Computed values

W₂GaC (R3m, #160) by r2SCAN meta-GGA → density of states within about 0.2 eV of the Fermi level 0.596 states/eV per atom, mean Fermi velocity 4.432 10⁵ m/s, shear modulus (Hill average) 80.83 GPa, Young's modulus (Hill average) 214.5 GPa, elastic constant C11 290.5 GPa, elastic constant C12 103.8 GPa